Calculated properties

When MnCo2FeN [P4/mmm] is calculated with r2SCAN+rVV10, the formation energy per atom is -0.1 eV per atom.
When NbSiV [P4/nmm] is calculated with PBEsol, the formation energy per atom is -0.7 eV per atom.
We ran BEEF-vdW on AgAu [R-3m] and found that its formation energy per atom is 0.0 eV per atom. Experiment gives Ag0.5Au0.5 (alloy, Fm-3m) a formation enthalpy of -0.0412 eV/atom (solid solution).
We ran r2SCAN-L on Fe<sub>2</sub>GaV [P4/mmm] and found that its formation energy per atom is -0.2 eV per atom.
We ran LDA on Al<sub>5</sub>InP<sub>6</sub> [R3] and found that its formation energy per atom is -0.6 eV per atom.
When Ir<sub>2</sub>Mg<sub>3</sub>Rh [P4/mmm] is calculated with MS-B86bl, the formation energy per atom is -0.2 eV per atom.
We ran OFR2 on CaO<sub>5</sub>Zn<sub>4</sub> [I4/mmm] (remark: doubtful: it includes the strain energy of another functional's geometry) and found that its formation energy per atom is -1.7 eV per atom.
When C<sub>4</sub>Si<sub>3</sub>Ta [R3m] is calculated with RPA@r2SCAN, the formation energy per atom is -0.1 eV per atom.
When AlPdPt<sub>2</sub>Ti<sub>3</sub>Zn<sub>2</sub> [Amm2] is calculated with AM05 (remark: doubtful: it includes the strain energy of another functional's geometry), the formation energy per atom is -0.8 eV per atom.
When Ge<sub>2</sub>O<sub>8</sub>SiSn [Immm] is calculated with HSE06, the formation energy per atom is -1.9 eV per atom.
When B<sub>3</sub>N<sub>4</sub>Sc [Pm] is calculated with r2SCAN, the formation energy per atom is -1.1 eV per atom.
We ran r2SCAN on Mg5S4Te [I-4m2] and found that its formation energy per atom is -1.5 eV per atom.